the reaction CH3CH(CH3)OH* → CH3CH(CH3)O* + H* on Ru(0001) precovered with 1.3 dmpd per nm², 1.59 nm² cell, dmpd: 2,4-dimethylpentadienyl | harmonic transition-state theory on optB88-vdW//rev-vdW-DF2 (remark: the same calculation in rev-vdW-DF2 missed its lab check on clean surfaces' barriers; any barrier to entering the layer is left out; may be too fast, as any rise to the separated fragments isn't counted) | log10 of the reactive sticking probability at 300 °C, assuming no blocking by the layer: -0.5
(CH3)2NNH2(ads) → CH3N(CH2)NH2(ads) + H(ads) on acetylacetonate-covered Mo(110) (2.3 ligands/nm²), 1.75 nm² cell, acac: acetylacetonate | harmonic transition-state theory on RPBE//rev-vdW-DF2 (remark: the layer has a lower arrangement that the search missed; any barrier to entering the layer is left out; may be too fast, as any rise to the separated fragments isn't counted) | log10 of the reactive sticking probability at 300 °C, assuming no blocking by the layer: -15.9